DFT results

Formula	Space group	System	Functional	Remark	Result
LuBiSi2O7	C2	-	MACE-MPA-0 (machine-learned potential)	-	formation energy from the elements -2.9 eV per atom
BaPbHf$_{2}$O$_{6}$	Fm$\bar{3}$m	-	DFT (PBEsol)	-	formation energy from the elements -3.0 eV per atom
C$_{4}$H$_{10}$Se	P1	+0.5% (010) biaxial strain	HSE06+D3	-	conduction-band effective mass 1.05 mₑ
LaPtGeSi	Cmcm	-	PET-OMat-S (machine-learned potential)	-	K$_{0}$ 102 GPa
Na$_{4}$CuP$_{2}$	R$\bar{3}$m	-	DFT (r2SCAN)	-	DOS near E$_{F}$ (about ±0.2 eV) 0.516 states/eV per atom
ordered BaI$_{1.5}$Br$_{0.5}$	P$\bar{3}$m1	-	hybrid DFT (HSE06)	-	density 4.994 g/cc; average distance from each atom to its closest neighbor 3.587 Å; cell length a 5.904 Å; c-axis length 8.099 Å; first-shell ⟨d⟩ at the I site 3.830 Å
WTiO$_{4}$	I4$_{1}$md	+2.4% biaxial strain in (001), no Poisson relaxation	DFT (PBEsol)	-	E$_{strained}$ − E$_{unstrained}$ 20.43 meV per atom; average in-plane stress (tensile positive) 12.27 GPa
cubic cadmium(II) sulfide	F$\bar{4}$3m	strained +2.25% in shear between [110] and [001]	Stillinger-Weber (force field)	-	E$_{strained}$ − E$_{unstrained}$ 1.828 meV per atom; shear stress component 1.048 GPa
CuH (copper(I) hydride)	P6$_{3}$mc	+2.4% biaxial strain in (0001), no Poisson relaxation	TPSS	-	calculated band gap 0.8 eV
ZrTiW$_{2}$C$_{3}$	Cm	-	DFT (r2SCAN)	-	⟨d⟩ from the Zr site to its 5 NNs 2.290 Å
CaSc$_{2}$FeO$_{6}$	R$\bar{3}$	-	DFT (r2SCAN)	-	density 3.979 g/cc; average distance from each atom to its closest neighbor 1.976 Å; cell length a 5.518 Å; c-axis length 13.38 Å; ⟨d⟩ from the Ca site to its 6 NNs 2.318 Å
ordered InAl$_{0.5}$Ga$_{0.5}$Se$_{3}$	P1	+2.25% strain applied along the [001] axis	hybrid DFT (HSE06)	-	cell length a 6.967 Å; b-axis lattice constant 6.982 Å; c-axis length 7.165 Å; density 4.737 g/cc; average distance from each atom to its closest neighbor 2.415 Å; shortest Se–neighbor distance in the first coordination shell 2.323 Å
BaCu$_{2}$TiS$_{4}$	I222	-	N12	-	calculated band gap 0.7 eV
Mn4Ga	I4/m	-	DFT (r2SCAN)	-	DOS near E$_{F}$ (about ±0.2 eV) 1.258 states/eV per atom
Ca$_{6}$Si$_{2}$NF	Fm$\bar{3}$m	-	PET-MAD-S 1.6 (machine-learned potential)	without LO-TO splitting	highest phonon wavenumber at q = 0 (without LO–TO splitting) 477 cm^-1
δ-vanadium oxyphosphate	-	+2% strain applied along the [001] axis	DD-r²SCANH	-	calculated band gap 4.5 eV